First-principles data

When RbCdIrI2Br2Cl2 (P1) is calculated with DFT-PBEsol, the electron effective mass is 1.33 m_e.